a dielectric-dependent hybrid + SOC gives BaZr₀.₇₅Hf₀.₂₅O₃/Ba₀.₅Sr₀.₅HfO₃ grown on BaZr₀.₇₅Hf₀.₂₅O₃(001) (remark: this method failed a lab check: barrier for electrons) a CBO (Ba₀.₅Sr₀.₅HfO₃ − BaZr₀.₇₅Hf₀.₂₅O₃) of 0.563 eV.

HSE06 + SOC predicts that Al0.5625Ga0.4375P/AlAs0.5P0.5 on In0.0625Al0.9375P(001) has a CBO (AlAs₀.₅P₀.₅ − Al₀.₅₆₂₅Ga₀.₄₃₇₅P) of -0.138 eV, a VBO (Al₀.₅₆₂₅Ga₀.₄₃₇₅P − AlAs₀.₅P₀.₅) of -0.076 eV, a theoretical E_g(Al₀.₅₆₂₅Ga₀.₄₃₇₅P) of 2.160 eV and a theoretical E_g(AlAs₀.₅P₀.₅) of 1.946 eV.

HSE06 + SOC gives Zn₀.₆₈₇₅Cd₀.₃₁₂₅S₀.₇₅Se₀.₂₅/GaAs₀.₈₁₂₅Sb₀.₁₈₇₅ grown on GaAs(110) (remark: this method failed a lab check: barrier for electrons) a CBO (GaAs₀.₈₁₂₅Sb₀.₁₈₇₅ − Zn₀.₆₈₇₅Cd₀.₃₁₂₅S₀.₇₅Se₀.₂₅) of 0.248 eV.

HSE06 + SOC predicts that Zn₀.₈₇₅Cd₀.₁₂₅Te/CdS₀.₅₆₂₅Se₀.₄₃₇₅ grown on ZnTe(110) has a CBO (CdS₀.₅₆₂₅Se₀.₄₃₇₅ − Zn₀.₈₇₅Cd₀.₁₂₅Te) of -1.297 eV, a VBO (Zn₀.₈₇₅Cd₀.₁₂₅Te − CdS₀.₅₆₂₅Se₀.₄₃₇₅) of 1.037 eV, a theoretical E_g(Zn₀.₈₇₅Cd₀.₁₂₅Te) of 1.850 eV and a theoretical E_g(CdS₀.₅₆₂₅Se₀.₄₃₇₅) of 1.590 eV.